Simulation summary

RPBE//rev-vdW-DF2 run on CHCO(ads) on Ru(0001) (remark: the same calculation in rev-vdW-DF2 missed its lab check) finished: formation energy (against CH4(g), H2O(g) and H2(g)) = 3.04 eV
rev-vdW-DF2 run on SiH(ads) on Mo(321) (remark: this method missed its lab check; some starts fell apart, so it may be short-lived) finished: formation energy (against SiH4(g) and H2(g)) = -1.89 eV